Computed values

Calculations on an O vacancy in amorphous In-Zn oxide (In:Zn = 1:5) (150-atom sample no. 5) with HSE06 + transition-state theory with r2SCAN prefactors (remark: a learned potential made the glass; not checked against measurements) yield a log10 of the diffusivity's Arrhenius prefactor in cm²/s (charge +2, 100 to 400 °C) of -0.3.

With HSE06 (relaxed in HSE06) + transition-state theory with r2SCAN prefactors, we obtain for oxygen vacancy in amorphous In–Ga–Zn–O (In:Ga:Zn = 3:2:1) (174-atom model no. 5) (remark: a learned potential made the glass; not checked against measurements) a log10 of the diffusivity's Arrhenius prefactor in cm²/s (charge +2, 100 to 400 °C) of -0.9.

With HSE06 + transition-state theory with r2SCAN prefactors, we obtain for interstitial H in amorphous In-Ga oxide (In:Ga = 2:1) (180-atom sample no. 6) (remark: a learned potential made the glass; the activation energy is too high, to judge by measurements) a log10 of the diffusivity's Arrhenius prefactor in cm²/s (charge +1, 100 to 400 °C) of -0.7.

Calculations on H interstitial in amorphous In-Zn-O (In:Zn = 2:1) (168-atom model no. 1) with HSE06 + transition-state theory with r2SCAN prefactors (remark: a learned potential made the glass; the activation energy is too high, to judge by measurements) yield a log10 of the diffusivity's Arrhenius prefactor in cm²/s (charge +1, 100 to 400 °C) of -0.9.

Calculations on H interstitial in amorphous In-Ga-O (In:Ga = 1:2) (180-atom model no. 5) with HISS + transition-state theory with r2SCAN prefactors (remark: a learned potential made the glass; the activation energy is too high, to judge by measurements) yield a log10 of the diffusivity's Arrhenius prefactor in cm²/s (charge +1, 100 to 400 °C) of -0.8.

Calculations on oxygen vacancy, low-density amorphous InGaZnO4, 5.53 g/cc (168-atom model no. 3) with DD-PBE0 + transition-state theory with r2SCAN prefactors (remark: a learned potential made the glass; not checked against measurements; corrected for the glass's own relaxation) yield a log10 of the diffusivity's Arrhenius prefactor in cm²/s (charge +2, 100 to 400 °C) of -1.5.

Calculations on V_O in a-In-Zn-O (In:Zn = 5:1) (174-atom model no. 3) with HSE06 (relaxed in HSE06) + transition-state theory with r2SCAN prefactors (remark: a learned potential made the glass; not checked against measurements; corrected for the glass's own relaxation) yield a log10 of the diffusivity's Arrhenius prefactor in cm²/s (charge +2, 100 to 400 °C) of -0.3.

With DD-PBE0 + transition-state theory with r2SCAN prefactors, we obtain for a-In2O3 with interstitial H (180-atom model no. 6) (remark: a learned potential made the glass; the activation energy is too high, to judge by measurements) a log10 of the diffusivity's Arrhenius prefactor in cm²/s (charge +1, 100 to 400 °C) of -1.7.

With DD-PBE0 + transition-state theory with r2SCAN prefactors, we obtain for an O vacancy in amorphous In-Ga-Zn oxide (In:Ga:Zn = 4:1:1) (174-atom sample no. 1) (remark: a learned potential made the glass; not checked against measurements) a log10 of the diffusivity's Arrhenius prefactor in cm²/s (charge +2, 100 to 400 °C) of -1.0.

Calculations on an O vacancy in amorphous In-Zn oxide (In:Zn = 1:2) (156-atom sample no. 1) with HISS + transition-state theory with r2SCAN prefactors (remark: a learned potential made the glass; not checked against measurements) yield a log10 of the diffusivity's Arrhenius prefactor in cm²/s (charge +2, 100 to 400 °C) of -0.6.

With DD-PBE0 + transition-state theory with r2SCAN prefactors, we obtain for H interstitial in amorphous In-Ga-O (In:Ga = 1:1) (180-atom model no. 4) (remark: a learned potential made the glass; the activation energy is too high, to judge by measurements) a log10 of the diffusivity's Arrhenius prefactor in cm²/s (charge +1, 100 to 400 °C) of -1.4.